{"compound": "lanthanum yttrium ruthenium silicide (LaYRu6Si4)", "space_group": "P6/mmm", "method": "revTPSS", "remark": "doubtful: it includes the strain energy of another functional's geometry", "energy of mixing from YRu3Si2 and LaRu3Si2 in the P6/mmm structure [meV/atom]": 6.574}